* Be2ZnN2 (P-3m1): r²SCAN, harmonic lowest zone-centre optical mode frequency calculated with r2SCAN (negative if imaginary) 127 1/cm, highest zone-centre mode frequency from r²SCAN, neglecting LO–TO splitting 734 1/cm, lowest phonon frequency at cell-doubling wave vectors from r2SCAN (negative values denote imaginary modes) 77 1/cm, r2SCAN imaginary soft-mode frequency (most negative value, 0 if none) 0 1/cm, maximum phonon frequency (r2SCAN) 935 1/cm, mean vibrational frequency from the r²SCAN functional 497 1/cm
* PdIn2 (Fm-3m): r²SCAN, from the optical spectrum free-carrier plasma frequency ωp 8.20 eV